Co₇Zn intermetallic (Fm3̄m, No. 225)
functional: DFT (r2SCAN)
field gradient Vzz (Zn): 0.00 ×10²¹ V/m²

chromium silicide (Cr₃Si) (Pm3̄n, No. 223)
functional: DFT (r2SCAN)
remark: With all its spins parallel, the crystal lies 8.0 meV per spin above this order in r2SCAN, which is far less than in the model. So its spins don't follow the model, and none of these values can be relied on
mean spins with what they induce (Cr): 0.96 μB

SrAuZn2Si (I4mm)
functional: DFT (r2SCAN)
permittivity at 633 nm (ε1): 7.7
permittivity at 633 nm (ε2): 19

Sc₈Ge₃Te₄Se (R3̄m, No. 166)
functional: DFT (r2SCAN)
remark: metallic, and in good metals electrons carry most of the heat
bulk over shear modulus: 1.52
longitudinal sound speed: 5.14 km/s
transverse sound speed: 3.04 km/s
mean sound speed: 3.37 km/s
Debye temperature: 352 K
minimum lattice thermal conductivity: 0.77 W/(m K)

CdAlCl4 (P-1)
functional: r2SCAN+rVV10
elastic constant (C45): -0.1 GPa
elastic constant (C46): 1.5 GPa
elastic constant (C56): 0.2 GPa

TiNi₁₄Cu intermetallic (P4/mmm, No. 123)
functional: DFT (r2SCAN)
field gradient Vzz (Ti): -1.10 ×10²¹ V/m²
field gradient's asymmetry (Ti): 0.00
quadrupole coupling size (Ti): 6.55 MHz
highest NQR line (Ti): 1.40 MHz
field gradient Vzz (Cu): 0.16 ×10²¹ V/m²
field gradient's asymmetry (Cu): 0.00

nickel gallium arsenide (Ni₅GaAs) (P4/mmm, No. 123)
functional: DFT (r2SCAN)
theoretical band gap: 0.00 eV

SrLa₅ intermetallic (P4/mmm, No. 123)
functional: DFT (r2SCAN)
permittivity at 633 nm (ε1): -9.1
permittivity at 633 nm (ε2): 21